[optB88-vdW] CrB-type nickel monoboride, boron-site fluorine, 1 out of 12: near-Fermi-level density of states (DOS, window half-width ≈ 0.4 eV) = 0.370 states/eV per atom
[MS0] Al5As3Sb2 (space group Cm), (010) slab, 4.2 Å slab: theoretical VBM–CBM gap = 2.0 eV
[optB88-vdW] Sc4C2Bi (space group R-3m): near-Fermi-level density of states (DOS, window half-width ≈ 0.4 eV) = 0.612 states/eV per atom
[DFT (PBEsol)] In3Al2N5 (space group I-4m2), neutral aluminum vacancy, 50-atom supercell: net spin magnetization integrated over the cell = 3 Bohr magnetons, largest local spin magnetic moment μ_spin = 0.444 Bohr magnetons
[DFT (r2SCAN)] Mg2Hg2SeS3 (space group Pm): average distance from Se to its 4 nearest neighbors = 2.582 angstrom, average distance from S to its 4 nearest neighbors = 2.524 angstrom
[hybrid DFT (HSE06)] Y5Pd4In (space group P4/mmm), (110) surface, 4.9 Å film (remark: doubtful: it includes the strain energy of another functional's geometry): surface energy per unit area = 1.0 J/m2
[AM05] lacunar spinel Mo4GaSe8, gallium-site zinc, 1 out of 4 (remark: doubtful: it includes the strain energy of another functional's geometry): substitutional energy = 0.5 eV
[hybrid DFT (HSE06)] V3Al (space group P4/mmm): near-Fermi-level density of states (DOS, window half-width ≈ 0.4 eV) = 0.525 states/eV per atom
[vdW-DF-cx] HfTiRh6 (space group P4/mmm), neutral titanium antisite on the hafnium site, 32-atom supercell: near-Fermi-level density of states (DOS, window half-width ≈ 0.4 eV) = 0.928 states/eV per atom
[DFT-LDA] Y4CNO2 (space group I4/mmm), neutral yttrium vacancy (next to 1 C, 1 N and 4 O), 32-atom supercell: near-Fermi-level density of states (DOS, window half-width ≈ 0.4 eV) = 0.131 states/eV per atom
[r²SCANh] SnGe2Si3N8 (space group Imm2), neutral Si vacancy (4-fold site), 28-atom cell (remark: doubtful: the cell, or its vacuum, may be too small for this result): theoretical largest spacing between adjacent energy levels near the Fermi level = 1.974 eV, theoretical HOMO-LUMO energy gap ΔE_HL = 0.876 eV
[DFT (PBEsol)] beta-zirconium monosilicide (space group Cmcm), (100) slab, 9.3 Å slab: surface energy per unit area = 2.6 J/m2